Calculated properties

[r²SCAN+rVV10] tetragonal CdCu2GeTe4 [I-4], face: (0 0 1): mean surface energy of the equilibrium shape = 0.50 J/m², share of the equilibrium shape on its main form of face = 24 %, flatness of the equilibrium shape = 1, elongation of the equilibrium shape = 1.09, sphericity of the equilibrium shape = 0.96, formation energy of a 5 nm particle = -0.075 eV per atom
[r²SCAN+rVV10] rhombohedral CoFe6Si [R3m]: mean surface energy of the equilibrium shape = 2.82 J/m², flatness of the equilibrium shape = 1, elongation of the equilibrium shape = 1.01, sphericity of the equilibrium shape = 0.97, formation energy of a 5 nm particle = 0.071 eV per atom
[r²SCAN+rVV10] monoclinic Al2Zn3Se6 [C2]: mean surface energy of the equilibrium shape = 0.67 J/m², share of the equilibrium shape on its main form of face = 18 %, elongation of the equilibrium shape = 1.09
[r²SCAN+rVV10] hexagonal NiSe [P63/mmc] (remark: with most of the surface rearranged): mean surface energy of the equilibrium shape = 0.926 J/m², formation energy of a 5 nm particle = -0.243 eV per atom
[r²SCAN+rVV10] monoclinic Ce4Te3S4 [C2]: mean surface energy of the equilibrium shape = 0.665 J/m², share of the equilibrium shape on its main form of face = 28 %, flatness of the equilibrium shape = 1.06, elongation of the equilibrium shape = 1.11, sphericity of the equilibrium shape = 0.93, formation energy of a 5 nm particle = -1.839 eV per atom
[r²SCAN] trigonal AlCo3Fe2 [P-3m1]: mean surface energy of the equilibrium shape = 2.728 J/m², flatness of the equilibrium shape = 1.01, elongation of the equilibrium shape = 1, sphericity of the equilibrium shape = 0.95, formation energy of a 5 nm particle = -0.095 eV per atom
[r²SCAN] stannite ZnCu2SiTe4: mean surface energy of the equilibrium shape = 0.41 J/m², share of the equilibrium shape on its main form of face = 42 %, flatness of the equilibrium shape = 1.107, elongation of the equilibrium shape = 1, sphericity of the equilibrium shape = 0.95, formation energy of a 5 nm particle = -0.143 eV per atom
[r²SCAN+rVV10] hexagonal Zn3Ni2Ca [P6/mmm]: mean surface energy of the equilibrium shape = 1.505 J/m², share of the equilibrium shape on its main form of face = 40 %, flatness of the equilibrium shape = 1, elongation of the equilibrium shape = 1.23, sphericity of the equilibrium shape = 0.96, formation energy of a 5 nm particle = -0.103 eV per atom
[r²SCAN+rVV10] orthorhombic IrMgB [Pnma]: mean surface energy of the equilibrium shape = 1.677 J/m², share of the equilibrium shape on its main form of face = 29 %, flatness of the equilibrium shape = 1.14, elongation of the equilibrium shape = 1.04, sphericity of the equilibrium shape = 0.96, formation energy of a 5 nm particle = -0.215 eV per atom
[r²SCAN+U+rVV10] Ca2TaMoO6 [P21/c]: mean surface energy of the equilibrium shape = 1.74 J/m², share of the equilibrium shape on its main form of face = 23 %, flatness of the equilibrium shape = 1.025, elongation of the equilibrium shape = 1, sphericity of the equilibrium shape = 0.94, formation energy of a 5 nm particle = -2.936 eV per atom
[r²SCAN] rhombohedral Hf2Y2N3 [R-3m]: mean surface energy of the equilibrium shape = 1.19 J/m², flatness of the equilibrium shape = 1.23, elongation of the equilibrium shape = 1, formation energy of a 5 nm particle = -1.451 eV per atom
[r²SCAN+rVV10] monoclinic ZrSc2N3 [P2/m]: mean surface energy of the equilibrium shape = 1.76 J/m², flatness of the equilibrium shape = 1.001, elongation of the equilibrium shape = 1, sphericity of the equilibrium shape = 0.81, formation energy of a 5 nm particle = -2.038 eV per atom
[r²SCAN+rVV10] orthorhombic InAsTe3 [Pnma]: mean surface energy of the equilibrium shape = 0.21 J/m², share of the equilibrium shape on its main form of face = 51 %, flatness of the equilibrium shape = 2.19, elongation of the equilibrium shape = 1.271
[r²SCAN] dmitryivanovite (Al2CaO4) (remark: with most of the surface rearranged): mean surface energy of the equilibrium shape = 1.50 J/m², share of the equilibrium shape on its main form of face = 12 %, flatness of the equilibrium shape = 1.187, elongation of the equilibrium shape = 1.01, sphericity of the equilibrium shape = 0.95, formation energy of a 5 nm particle = -3.169 eV per atom
[PBEsol] orthorhombic FeWP [Pnma]: mean surface energy of the equilibrium shape = 2.47 J/m², share of the equilibrium shape on its main form of face = 59 %, flatness of the equilibrium shape = 1.03, elongation of the equilibrium shape = 1.03, sphericity of the equilibrium shape = 0.92, formation energy of a 5 nm particle = -0.332 eV per atom
[r²SCAN] Ba2PtSn6 [P-3m1]: mean surface energy of the equilibrium shape = 0.43 J/m², share of the equilibrium shape on its main form of face = 45 %, flatness of the equilibrium shape = 1, elongation of the equilibrium shape = 1.61, sphericity of the equilibrium shape = 0.93, formation energy of a 5 nm particle = -0.476 eV per atom
[r²SCAN] Ta2Nb3Mo2 [I4/mmm]: mean surface energy of the equilibrium shape = 2.65 J/m², flatness of the equilibrium shape = 1.03, elongation of the equilibrium shape = 1, sphericity of the equilibrium shape = 0.95, formation energy of a 5 nm particle = 0.257 eV per atom
[r²SCAN] tetragonal SnTiO4 [P-421m]: mean surface energy of the equilibrium shape = 1.05 J/m², share of the equilibrium shape on its main form of face = 62 %, flatness of the equilibrium shape = 1, elongation of the equilibrium shape = 1.59, sphericity of the equilibrium shape = 0.87, formation energy of a 5 nm particle = -2.452 eV per atom
[r²SCAN] cubic ordered In1.5Al0.5O3 [Ia-3]: mean surface energy of the equilibrium shape = 1.012 J/m², share of the equilibrium shape on its main form of face = 96 %, flatness of the equilibrium shape = 1, elongation of the equilibrium shape = 1, sphericity of the equilibrium shape = 0.86, formation energy of a 5 nm particle = -2.041 eV per atom
[PBEsol] monoclinic IrW2Ti8 [C2/m]: mean surface energy of the equilibrium shape = 2.31 J/m², share of the equilibrium shape on its main form of face = 17.5 %, flatness of the equilibrium shape = 1.01, elongation of the equilibrium shape = 1.01, sphericity of the equilibrium shape = 0.96, formation energy of a 5 nm particle = 0.071 eV per atom
[PBEsol] stannite SnCdCu2Se4, face: (0 0 1): mean surface energy of the equilibrium shape = 0.41 J/m², share of the equilibrium shape on its main form of face = 24 %, flatness of the equilibrium shape = 1.43, elongation of the equilibrium shape = 1, sphericity of the equilibrium shape = 0.94, formation energy of a 5 nm particle = -0.258 eV per atom
[r²SCAN] tetragonal Ni5Fe7 [P4/mmm]: mean surface energy of the equilibrium shape = 2.43 J/m², flatness of the equilibrium shape = 1, elongation of the equilibrium shape = 1.03, sphericity of the equilibrium shape = 0.93, formation energy of a 5 nm particle = 0.143 eV per atom
[r²SCAN+rVV10] monoclinic Sc4SbS3 [C2/m]: mean surface energy of the equilibrium shape = 0.685 J/m², share of the equilibrium shape on its main form of face = 68 %, flatness of the equilibrium shape = 1.01, elongation of the equilibrium shape = 1.04, sphericity of the equilibrium shape = 0.81, formation energy of a 5 nm particle = -1.714 eV per atom
[PBEsol] full-Heusler AlVMn2: mean surface energy of the equilibrium shape = 2.791 J/m², flatness of the equilibrium shape = 1, elongation of the equilibrium shape = 1, sphericity of the equilibrium shape = 0.95, formation energy of a 5 nm particle = -0.018 eV per atom
[PBEsol] rhombohedral ZrUC2 [R-3m]: mean surface energy of the equilibrium shape = 1.76 J/m², share of the equilibrium shape on its main form of face = 99 %, flatness of the equilibrium shape = 1, elongation of the equilibrium shape = 1.03, sphericity of the equilibrium shape = 0.81, formation energy of a 5 nm particle = -0.296 eV per atom
[r²SCAN+rVV10] MgCd3Te4 [P-4m2]: mean surface energy of the equilibrium shape = 0.40 J/m², share of the equilibrium shape on its main form of face = 62 %, flatness of the equilibrium shape = 1.04, elongation of the equilibrium shape = 1, sphericity of the equilibrium shape = 0.91, formation energy of a 5 nm particle = -0.531 eV per atom
[r²SCAN] hexagonal GaTi4N2 [P63/mmc]: mean surface energy of the equilibrium shape = 2.025 J/m², share of the equilibrium shape on its main form of face = 60 %, flatness of the equilibrium shape = 1, elongation of the equilibrium shape = 1.21, sphericity of the equilibrium shape = 0.92, formation energy of a 5 nm particle = -1.136 eV per atom
[r²SCAN+rVV10] tetragonal InAuPd4 [P4/mmm]: mean surface energy of the equilibrium shape = 1.635 J/m², flatness of the equilibrium shape = 1, elongation of the equilibrium shape = 1, sphericity of the equilibrium shape = 0.93, formation energy of a 5 nm particle = -0.154 eV per atom
[r²SCAN] cubic Co7Fe [Im-3m]: mean surface energy of the equilibrium shape = 2.59 J/m², flatness of the equilibrium shape = 1, elongation of the equilibrium shape = 1, sphericity of the equilibrium shape = 0.96, formation energy of a 5 nm particle = 0.172 eV per atom
[r²SCAN+rVV10] tetragonal Zn5Zr3 [P4/mmm]: mean surface energy of the equilibrium shape = 1.719 J/m², share of the equilibrium shape on its main form of face = 31 %, flatness of the equilibrium shape = 1.14, elongation of the equilibrium shape = 1, sphericity of the equilibrium shape = 0.94, formation energy of a 5 nm particle = 0.001 eV per atom
[r²SCAN+U] rhombohedral ordered Ba0.2Sr0.8O [R-3m]: mean surface energy of the equilibrium shape = 0.54 J/m², share of the equilibrium shape on its main form of face = 100 %, flatness of the equilibrium shape = 1, elongation of the equilibrium shape = 1, sphericity of the equilibrium shape = 0.806, formation energy of a 5 nm particle = -2.901 eV per atom
[r²SCAN+U] tetragonal ScCuBa2O4 [P4/mmm], face: (0 0 1): mean surface energy of the equilibrium shape = 0.94 J/m², share of the equilibrium shape on its main form of face = 46 %, flatness of the equilibrium shape = 1, elongation of the equilibrium shape = 1.19, sphericity of the equilibrium shape = 0.948, formation energy of a 5 nm particle = -2.745 eV per atom